Rh self-diffusion in bulk fcc Rh; r2SCAN (remark: this method missed its lab check); migration barrier of the Rh vacancy 1.89 eV; migration barrier of the Rh self-interstitial 0.26 eV
Rh self-diffusion along the coincidence interface of Rh(111) with N-terminated wurtzite AlN(000-1), 4:3 coincidence cell, rotation angle 30°, AlN strained by -0.1% and -0.1%; PBEsol (remark: the same calculation in r2SCAN missed its lab check; an idealized interface; may depend on the cell's width); migration barrier of the Rh vacancy (along [-101]) 1.73 eV; migration barrier of the Rh vacancy (along [1-21]) 1.73 eV; migration barrier of the Rh self-interstitial (along [-101]) 0.09 eV; migration barrier of the Rh self-interstitial (along [1-21]) 0.09 eV